Simulation summary

compound, symmetry, system, theory, remark, result, measured
HfSe₂, -, "two-dimensional structure, two layers, parallel, Se over Se", HSE06+D3(BJ)-ATM, -, ionization potential 5.99 eV, -
HgGeO3, R-3c, -, DFT-PBE, -, V/N 11.4 Å3/atom, -
orthorhombic CdHgSSe, P222₁, 1 + 1 superlattice, DFT-r2SCAN, doubtful: the gap is so narrow that the bands may be inverted, average electron effective mass 0.04 mₑ, -
tetragonal MoO₃, P4/nmm, -, DFT-PBE, -, calculated band gap 0.00 eV, MoO3 (Pnma): optical gap 3.05 eV (approximate)
ZrNiGe half-Heusler, -, -, HSE03, -, calculated band gap 0.72 eV, -
Zn2SSe, P-4m2, -, HSE06@PBE, -, calculated band gap 2.51 eV, -
BiSbSTe₂, -, "two-dimensional structure, two layers, turned 180°, Te over S", PBE+D3(BJ), doubtful, conduction band minimum below the vacuum level 4.29 eV, -
trigonal TiNbCrN₃, P3̄m1, -, DFT-PBEsol, -, formation energy -1.23 eV/atom, -
PtSe₂, -, "two-dimensional structure, two layers, turned 180°, Se over Se", PBE+D3(BJ), -, calculated direct band gap 1.036 eV, -
orthorhombic SnPbGeSi, Pmm2, 3 + 3 superlattice, DFT-PBEsol, -, formation energy 0.22 eV/atom, -
tetragonal Sn₂Pb₂Se₂TeS, P4/mmm, 2 + 2 superlattice, SCAN, doubtful: it includes the strain energy of another functional's geometry, formation energy -0.40 eV/atom, -
hexagonal Mn₂CoNiSi₂, P6̄m2, 1 + 1 superlattice, DFT-PBEsol, -, magnetic moment per atom 0.74 μB per atom, -
Bi₂Se₃, -, "two-dimensional structure, two layers, parallel, Se over Bi", DFT (LDA), -, calculated direct band gap 0.561 eV, -
monoclinic Mg₃Zn₃SSe₅, Cm, 1 + 1 superlattice, PBEsol+D3, -, calculated band gap 1.57 eV, -
orthorhombic BaCaZrNbO₆, Amm2, 2 + 2 superlattice, LAK, -, mean density of states in a window of roughly ±0.4 eV centred on EF 0.146 states/eV per atom, -
monoclinic K₄Ag₂AsP, C2/m, 2 + 2 superlattice, DFT-PBE, -, V/N 30.0 Å3/atom, -
orthorhombic ZrSnS₄, Cmmm, -, DFT-PBE, doubtful: it includes the strain energy of another functional's geometry, formation energy -0.81 eV/atom, -
trigonal Sc₂AlGaN₄, P3m1, 2 + 2 superlattice, DFT-PBEsol, -, formation energy -1.34 eV/atom, -
orthorhombic CoPt₂Ni, Pmmm, -, EAM (force field), -, isotropic shear modulus μ (Hill approximation) 60.90 GPa; Hill-averaged Young's modulus 167.5 GPa; highest phonon frequency at q = 0 for the cell used in the calculation 245.0 cm-1; Voigt-Reuss-Hill Poisson ratio ν_VRH 0.375; vL (polycrystal) 4.294 km/s; aggregate shear-wave velocity VS 1.919 km/s, -
GaAl2PAs2, Imm2, -, DFT (LDA), -, average electron effective mass 0.21 mₑ, -
CoNiAsP, P3m1, 1 + 1 superlattice, SevenNet-0 (machine-learned potential), -, isotropic shear modulus μ (Hill approximation) 26.67 GPa; Hill-averaged Young's modulus 75.96 GPa; highest phonon frequency at q = 0 for the cell used in the calculation 285.3 cm-1; Voigt-Reuss-Hill Poisson ratio ν_VRH 0.424; vL (polycrystal) 5.335 km/s; aggregate shear-wave velocity VS 1.936 km/s, -
rhombohedral LaAgO₂, R3̄m, -, DFT-PBE, -, average electron effective mass 0.75 mₑ, -
BaPbTi2O6, Pmc21, 2 + 2 superlattice, HSE03, -, calculated band gap 3.07 eV, -
MoTe2, -, "sheet, two layers, parallel, Te over Te", rev-vdW-DF2, -, conduction band minimum below the vacuum level 4.02 eV, -